1. bixbyite In2O3, F(i), charge 0, C1 symmetry, local vibrational mode: the 2nd highest of 2, in a phonon gap: r²SCAN mode kinetic energy fraction on In at 2.56 Å from the defect's F 0.02